DFT results

LDA predicts that CaNiSi [P4/nmm, No. 129] has a ΔE<sub>f</sub> of -0.7 eV per atom.
MACE-MPA-0 (machine-learned potential) gives orthorhombic Hf3WCN3 [No. 38] a ΔE<sub>f</sub> of -1.2 eV per atom.
PBEsol gives Ti<sub>2</sub>PtCuAl<sub>4</sub> [Amm2, No. 38] a ΔE<sub>f</sub> of -0.5 eV per atom.
mBEEF gives Li<sub>2</sub>HgSe [Fm-3m, No. 225] a ΔE<sub>f</sub> of -0.7 eV per atom.
MACE-MPA-0 (machine-learned potential) gives Mg<sub>4</sub>IrNiIn<sub>2</sub> [P-6m2, No. 187] a ΔE<sub>f</sub> of -0.2 eV per atom.
PBEsol gives RbCsMgBr<sub>3</sub>Cl [Imm2, No. 44] a ΔE<sub>f</sub> of -1.9 eV per atom.
HSE06 gives InScGe<sub>2</sub>O<sub>7</sub> [C2, No. 5] a ΔE<sub>f</sub> of -2.2 eV per atom.
LDA gives Ga<sub>2</sub>AlBSb<sub>4</sub> [P-42m, No. 111] a ΔE<sub>f</sub> of 0.1 eV per atom.